Within harmonic transition-state theory on RPBE//rev-vdW-DF2, the reaction SiH3Cl* → SiH3* + Cl* on Si-terminated NbSi2(10-12) precovered with 6.5 Br per nm² (1.53 nm² cell) (remark: the surface itself rearranges; only an estimate, as no saddle converged) is found to have a log10 of the reverse rate coefficient in s⁻¹ per surface site at 300 °C, for unit coverages of the reacting species of 5.8 and a log10 of the reactive sticking probability at 300 °C, assuming no blocking by the layer of -20.7.
An O atom (bonded to W, and to Ti of the surface) of intact adsorbed WOCl4 on clean (100)-oriented TiN surface (0.86 nm⁻² coverage) was studied in RPBE ΔSCF on r2SCAN+rVV10 geometries (remark: not checked against measurements), where its O 1s BE shift (after adding the work function of the surface without adsorbates, reference: O attached to W in WOCl4 vapor) equals -5.87 eV.
Within HSE06 ΔSCF, an O atom (bonded to 2 Si at 1.64 to 1.65 Å with an angle of 153°; 3.9 Å from the defect's centre; 0.3 Å into the Si from the interface) at a Si dangling bond (backed by three Si, a model of the Pb1 centre) with added S (charge 0; spin moment 1 μB; 0.3 Å into the Si from the interface) in a stack of Si(001) with an overlayer of SiO2 (remark: atoms' shifts narrowly missed their lab check; one small model of the interface; the mean of any spin-split line) is found to have an O 1s core-level shift relative to the same atom in the defect-free structure of -0.08 eV.
Within optB86b-vdW on r2SCAN geometries, La in solid solution in zirconium disilicide (ZrSi2) (Cmcm, No. 63) (Δμi ≤ 0 and vacancy E_f ≥ 0 as the only bounds on the rich limits, no limits from other compounds) (remark: the same calculation in r2SCAN missed its lab check) is found to have an activation energy for Si-vacancy-mediated diffusion at equilibrium under Zr-rich conditions, referenced to the most stable site of 0.28 eV and an activation energy for Si-vacancy-mediated diffusion at equilibrium under Si-rich conditions, referenced to the most stable site of 4.30 eV.
The 19 O atoms (those within 4 Å of the defect) at an O vacancy with one H 3.5 Å away (charge -1; as H on metal; the missing O was bonded to 1 In and 3 Zn; the metals nearest to the vacant site are In at 1.6 Å, Zn at 1.9 Å, Zn at 2.6 Å, Zn at 2.6 Å and Zn at 3.0 Å) in amorphous indium zinc oxide with an atomic In:Zn ratio of 1:5 was studied in DFT-r2SCAN (remark: not checked against measurements; a learned potential made the glass; metals trap two of the electrons, and in HSE06 such forms are almost never as stable as charge +1; includes a lasting rearrangement of the glass; without the cell's charged background, about 0.2 eV higher per unit of positive charge), where its mean O 1s binding energy shift in the initial-state approximation, relative to the same atoms without the defect equals -0.03 eV.
One Ar atom in CaMgSi2O6 in non-crystalline form was studied in transition-state theory on PBE0-D3(BJ) on r2SCAN+rVV10 geometries (remark: not checked against measurements; a learned potential made the glass; uncertain by an order of magnitude or more; a real film may be far more permeable; in some cells a lower path may be missing, or the top is approximate, as no saddle converged), where its log10 of the permeability coefficient in mol/(m·s·Pa) at infinite dilution and 25 °C, median over 5 simulation cells equals -55.9, its log10 of the permeability coefficient in mol/(m·s·Pa) at infinite dilution and 200 °C, median over 5 simulation cells equals -40.6, its log10 of the permeability coefficient in mol/(m·s·Pa) at infinite dilution and 400 °C, median over 5 simulation cells equals -32.8 and its log10 of the permeability coefficient in mol/(m·s·Pa) at infinite dilution and 900 °C, median over 5 simulation cells equals -24.8.
Within PBEsol on rescaled r2SCAN geometries, an extra N atom in amorphous Mo2C (mean over cells, most stable site half filled in equilibrium with ideal N2 gas) (remark: not checked against measurements; a most stable site has a host atom moved to another place, and a lower one may have been missed; a cell of the glass isn't fully settled; a learned potential made the glass) is found to have a log10 gas pressure (bar, 25 °C) of -40.8, a log10 gas pressure (bar, 100 °C) of -30.8 and a log10 gas pressure (bar, 400 °C) of -13.0.
A nitrogen vacancy defect next to a germanium atom occupying an aluminum lattice site in aluminium nitride (AlN) (net magnetization 1 μB (q = -1), 0 μB (q = -2), metastable geometry for q = -2) was studied in DD-r2SCAN (remark: one charge is never the lowest (negative U); a lower electronic state was found; such values missed their lab check), where its vertical electron photoionization energy of the defect in charge state -2 equals 1.93 eV and its Eem^vert (h⁺ capture, initial q = -2) equals 4.72 eV.
gaseous SnBr4 (name: tin tetrabromide) was studied in binary-encounter-Bethe (BEB) theory on G0W0 levels//ωB97X-D3(BJ) (remark: not checked against measurements), where its electron energy at the peak of the ionisation cross section equals 60 eV.
a Cl monomer on bare MgO(100) was studied in r2SCAN+rVV10, where its nearest-neighbor Mg distance at the saddle point of the minimum-barrier hop equals 2.71 angstrom, its saddle-point height over the outermost atom of the clean surface, lowest-energy hopping path equals 2.30 angstrom, its q_Bader(TS), lowest-barrier hop equals -0.58 e and its abs(ms) of the adatom from Hirshfeld partitioning, saddle point of the lowest-barrier hop equals 0.37 Bohr magnetons.
An O atom (bonded to 3 In and 1 Ga; 3.14 Å from the defect) at an O vacancy holding two H (charge +2; as one H on metal and a hydroxyl; the missing O was bonded to 2 Ga; nearest metals Ga at 1.8 Å, Ga at 2.0 Å, Ga at 2.7 Å, In at 3.3 Å and In at 3.5 Å) in amorphous indium gallium oxide with an atomic In:Ga ratio of 1:2 was studied in DFT-r2SCAN (remark: such values missed their lab check; a learned potential made the glass), where its ¹⁷O quadrupole coupling C_Q (eQV_zz/h) equals 1.39 MHz and its η (EFG) equals 0.88.
Within r2SCAN ΔSCF on r2SCAN+rVV10 geometries, a C atom (in C7H12NOZr; bonded to 3 H and N; one of 2 alike) of the adsorbed product of the step O-Zr(C5H5)(NMe2)2* + H2O → O-Zr(C5H5)(NMe2)(OH)* + HNMe2 (earlier: ZrCp(NMe2)3 binds at O-H and loses NMe2 as HNMe2) on OH-terminated m-ZrO2(-111) (4.5 bridging OH nm⁻²) (0.75 nm⁻² coverage) (remark: not checked against measurements; the product may have lower forms) is found to have an initial-state part of the C 1s shift (relative to C bonded to 3 H and N in gaseous ZrCp(NMe2)3) of 0.42 eV.